Simulation summary

Task: estimate the GGA-PBEsol result for Ti5Cr2C2N5 (R3m).
Answer: E_f -1.27 eV/atom

Task: estimate the GGA-PBEsol result for Al3Ti2Zr3 (No. 5).
Answer: E_f -0.31 eV/atom